When missing O atom with 2 F atoms added, near the boundary of monoclinic HfO2(001) on amorphous SiO2 (distance from interface 1 into the amorphous SiO2: 6.2 Å) is calculated with HSE06 (remark: one site in one model; not checked against measurements), the binding energy (positive if bound) relative to 2 separate atoms of interstitial F 4.7 Å into the amorphous SiO2 (Fermi level at the CBM of monoclinic HfO2) is 0.22 eV.